Computed values

Crystal	Symmetry	Method	Result
Rb2PbCdBr6	Fm-3m	r²SCAN+rVV10 shifted to the HSE06 gap	direct absorption onset at α = 10 μm⁻¹ 3.51 eV; direct-transition absorption coefficient α(589 nm) 0.00 per μm; maximum theoretical PV efficiency for a 0.5-micrometer-thick absorber (direct absorption only) 0.9 %
cubic TaAg2SbO6	Fm-3m, no. 225	r²SCAN shifted to the HSE06 gap	direct absorption onset at α = 10 μm⁻¹ 4.95 eV; direct-transition absorption coefficient α(589 nm) 0.00 per μm; maximum theoretical PV efficiency for a 0.5-micrometer-thick absorber (direct absorption only) 0.0 %
cubic PuP2H8Cl6	Fm-3m, no. 225	r²SCAN+rVV10 shifted to the HSE06 gap	direct absorption onset at α = 10 μm⁻¹ 4.71 eV; direct-transition absorption coefficient α(589 nm) 0.00 per μm; maximum theoretical PV efficiency for a 0.5-micrometer-thick absorber (direct absorption only) 0.2 %
BaCa2F7	C2/m	r²SCAN shifted to the HSE06 gap	direct absorption onset at α = 10 μm⁻¹ 1.48 eV; maximum theoretical PV efficiency for a 0.5-micrometer-thick absorber (direct absorption only) 29.6 %
cubic AgLuFr2F6	Fm-3m, no. 225	r²SCAN shifted to the HSE06 gap	direct absorption onset at α = 10 μm⁻¹ 7.91 eV; direct-transition absorption coefficient α(589 nm) 0.00 per μm; maximum theoretical PV efficiency for a 0.5-micrometer-thick absorber (direct absorption only) 0.0 %
monoclinic Fe2LiBr6	C2/c, no. 15	r²SCAN+U+rVV10 shifted to the HSE06 gap	direct absorption onset at α = 10 μm⁻¹ 1.96 eV
cubic FeAgRb2F6	Fm-3m, no. 225	r²SCAN+U shifted to the HSE06 gap	direct absorption onset at α = 10 μm⁻¹ 4.65 eV; direct-transition absorption coefficient α(589 nm) 0.00 per μm; maximum theoretical PV efficiency for a 0.5-micrometer-thick absorber (direct absorption only) 0.1 %
orthorhombic RhMgSr2O5	Cmc21, no. 36	r²SCAN shifted to the HSE06 gap	direct absorption onset at α = 10 μm⁻¹ 1.63 eV; maximum theoretical PV efficiency for a 0.5-micrometer-thick absorber (direct absorption only) 27.3 %
trigonal VTiCl6	P-31m, no. 162	r²SCAN+U+rVV10 shifted to the HSE06 gap	direct absorption onset at α = 10 μm⁻¹ 1.51 eV; maximum theoretical PV efficiency for a 0.5-micrometer-thick absorber (direct absorption only) 21.2 %
cubic Mn4Be3Si3O12Se	P-43n, no. 218	r²SCAN+U shifted to the HSE06 gap	direct absorption onset at α = 10 μm⁻¹ 5.62 eV; direct-transition absorption coefficient α(589 nm) 0.00 per μm; maximum theoretical PV efficiency for a 0.5-micrometer-thick absorber (direct absorption only) 0.0 %
Cs2PoCl6	Fm-3m	r²SCAN shifted to the HSE06 gap with spin–orbit coupling	direct absorption onset at α = 10 μm⁻¹ 3.33 eV; direct-transition absorption coefficient α(589 nm) 0.00 per μm; maximum theoretical PV efficiency for a 0.5-micrometer-thick absorber (direct absorption only) 1.9 %
cubic AlBaRbH6	F-43m, no. 216	r²SCAN shifted to the HSE06 gap	direct absorption onset at α = 10 μm⁻¹ 5.07 eV; direct-transition absorption coefficient α(589 nm) 0.00 per μm; maximum theoretical PV efficiency for a 0.5-micrometer-thick absorber (direct absorption only) 0.0 %